Calculated properties

crystal & symmetry & functional & result \\
\hline
NaSF$_{5}$ & Pnma & r2SCAN & b-axis hole mass m$_{h}$,b 8.0 m0; m$_{h}$* (∥ a) 9.2 m0; hole effective mass along [001] 21 m0 \\
CaP$_{2}$N$_{4}$ & Cc & HSE06 & theoretical lowest direct bandgap 5.22 eV; theoretical fundamental gap including spin–orbit effects 5.00 eV \\
Sr2La2MgMnO8 & C2/m & r²SCAN+U shifted to the HSE06 gap & n(0) 2.10; ε$_{∞}$ 4.42; refractive index at 589 nm 2.18; long-wavelength Δn 0.051; Δn at 589 nm 0.053; photon energy hν at the 1 per micron onset of direct absorption 2.85 eV \\
BaRu$_{4}$Sb$_{12}$ & Im$\bar{3}$ & r2SCAN & mean atomic volume 24.3 Å^3/atom \\
Zr$_{4}$GaSi & P4/mcc & r2SCAN & theoretical E$_{g}$ 0.00 eV \\
Sr$_{3}$In$_{3}$Ga$_{8}$ & Immm & r2SCAN & ε$_{1}$ at 633 nm -6.7; dielectric loss factor ε″ at 633 nm wavelength 25 \\
La$_{6}$P$_{2}$OSe$_{3}$ & C2/m & r²SCAN+rVV10 & C$_{11}$ 173 GPa; C$_{12}$ 29.6 GPa; C$_{13}$ 36.6 GPa; C$_{22}$ 138 GPa; C$_{23}$ 72.3 GPa; C$_{33}$ 128 GPa \\
CsAuSe & Cmcm & r²SCAN+rVV10 & density-of-states mass of conduction electrons 0.70 m0; effective conduction band density of states (300 K) 1.5e+19 cm⁻³; gap to the next-higher conduction band 0.17 eV; effective mass of a hole (m*$_{h}$) 0.95 m0; DOS effective mass m*$_{DOS}$ (holes) 1.1 m0; effective density of states in the valence band at 300 K 2.9e+19 cm⁻³ \\
ScCoGe$_{2}$ & Pbam & r2SCAN & theoretical E$_{g}$ 0.00 eV \\
V$_{6}$GaSi & Pm$\bar{3}$ & r2SCAN & minimum V–V interatomic distance 2.29 Å; nearest-neighbour bond length d(V–Si) 2.62 Å; nearest-neighbour bond length d(V–Ga) 2.65 Å \\
Tl2CaHgF6 & P-1 & r2SCAN & V$_{zz}$(Tl) -3.07 ×10²¹ V/m²; η$_{Q}$(Tl) 0.59; V$_{zz}$(Ca) -0.77 ×10²¹ V/m²; η$_{Q}$(Ca) 0.55; unsigned quadrupole coupling constant (QCC) of Ca 0.757 MHz; highest NQR transition frequency for Ca 0.157 MHz \\
MnAu$_{4}$Zn$_{3}$ & I4/mmm & r2SCAN & net magnetization 0.39 T; spin polarisation P(E$_{F}$) -2 % \\
Ba$_{2}$CuTi$_{2}$F$_{14}$ & C2/c & r²SCAN shifted to the HSE06 gap & n(0) 1.53; ε$_{∞}$ 2.34; refractive index at 589 nm 1.54; long-wavelength Δn 0.014; Δn at 589 nm 0.014; V-number 70 \\
PtInTe & Pca2$_{1}$ & r2SCAN & unscreened free-carrier plasma energy ħω_p 3.86 eV; minimum unscreened ħω_p over polarizations 2.70 eV; lowest plasmon frequency 14.46 eV; opaque-surface solar absorptance α$_{sol}$ 47 %; visible light transmittance of a 10 nm film 23 %; width of the photon-energy range with hyperbolic dispersion 0.00 eV \\
FeIr$_{2}$ & Cmcm & r2SCAN & density of states at the Fermi energy including spin-orbit interaction 0.83 per eV per atom; cohesive energy per atom with spin-orbit coupling (SOC) 5.89 eV atom⁻¹ \\
C$_{18}$H$_{20}$Cl$_{6}$N$_{2}$O$_{2}$Pt & P$\bar{1}$ & r²SCAN+rVV10 & ΔE$_{hull}$ 150 meV per atom; crystal binding energy relative to isolated atoms 4.69 eV atom⁻¹; ρ$_{calc}$ 2.15 g/cc; SOC-corrected formation energy -0.306 eV atom⁻¹ \\
Rb$_{2}$CaNiBr$_{6}$ & Fm$\bar{3}$m & r²SCAN+U+rVV10 & mean atomic volume 31.0 Å^3/atom \\
Ba2ZnPN & P21/m & r²SCAN+rVV10 & ΔE$_{hull}$ 30 meV per atom; crystal binding energy relative to isolated atoms 3.83 eV atom⁻¹; ρ$_{calc}$ 5.18 g/cc \\
Sc$_{3}$OsZn$_{2}$ & Cmmm & r2SCAN & average Bader charge of Sc 1.50 e; average Bader charge of Os -2.23 e; average Bader charge of Zn -1.14 e \\
Hf3TiRh2 & P4/mmm & r2SCAN & average Bader charge of Hf 1.01 e; average Bader charge of Ti 0.39 e; average Bader charge of Rh -1.71 e \\
K$_{2}$TcBr$_{5}$Cl & I4mm & HSE06 & theoretical E$_{g}$ 2.61 eV \\
Ag$_{2}$Au$_{2}$Zn & Cmc2$_{1}$ & r2SCAN & bare plasma frequency ω$_{pl}$ 6.48 eV; Fermi-surface rms average of v$_{F}$ 10.6 ×10⁵ m/s; ρλ 13.2 ×10⁻¹⁶ Ω m²; plasma frequency along the direction where it is lowest 5.94 eV; maximum Drude plasma frequency 7.21 eV; ρλ along the most favorable axis 10.9 ×10⁻¹⁶ Ω m² \\
Fe3Pd5 & P4/mmm & r2SCAN & modulus of elasticity in shear 65.3 GPa; tensile modulus 175 GPa; Poisson's ratio 0.34; ρ$_{calc}$ 10.3 g/cc; incompressibility K 178 GPa; universal anisotropy index A^U 0.83 \\
C$_{6}$H$_{8}$K$_{2}$O$_{8}$ & P2$_{1}$/c & r²SCAN+rVV10 & K/G 1.71; longitudinal wave velocity 5.02 km/s; shear wave velocity 2.88 km/s; average speed of sound 3.20 km/s; θ$_{Debye}$ 452 K; lower limit of lattice thermal conductivity 1.3 W m⁻¹ K⁻¹ \\